First-principles data

| Compound | Case | Theory | Result |
|---|---|---|---|
| reaction Ti(N(CH3)2)2(NH3)Cl* → Ti(N(CH3)2)2(HCl)(NH2)* on N/Ti-terminated TiN(100) | - | rev-vdW-DF2 | length of the breaking N-H bond in the transition state 2.89 Å; forming Cl-H bond distance at the TS 1.30 Å; absolute value of the transition-state imaginary frequency, frozen slab 195 1/cm; net atomic Bader charges summed over the adsorbate in the transition state -0.23 e; ZPE(TS) − ZPE(reactant state) -0.19 eV |
| (CH₃)₃CNH* dissociation to (CH₃)₃CN* + H* at the (111) surface of molybdenum | - | rev-vdW-DF2 | length of the breaking N-H bond in the transition state 1.51 Å; absolute value of the transition-state imaginary frequency, frozen slab 1345 1/cm; net atomic Bader charges summed over the adsorbate in the transition state -0.93 e; ZPE(TS) − ZPE(reactant state) -0.22 eV |
| H loss from adsorbed Mo(NH₃)I to give Mo(NH₂)I* and H* on β-Mo₂N(001) with Mo/N termination | - | rev-vdW-DF2 | length of the breaking N-H bond in the transition state 1.33 Å; absolute value of the transition-state imaginary frequency, frozen slab 1131 1/cm; net atomic Bader charges summed over the adsorbate in the transition state -0.32 e; ZPE(TS) − ZPE(reactant state) -0.17 eV |
| the reaction hfac* + NH3* → Hhfac* + NH2* on Ru(0001) | Hhfac: hexafluoroacetylacetone (enol), hfac: hexafluoroacetylacetonate | rev-vdW-DF2 | length of the breaking N-H bond in the transition state 1.89 Å; forming O-H bond distance at the TS 1.01 Å; absolute value of the transition-state imaginary frequency, frozen slab 207 1/cm; net atomic Bader charges summed over the adsorbate in the transition state -1.38 e; ZPE(TS) − ZPE(reactant state) -0.07 eV |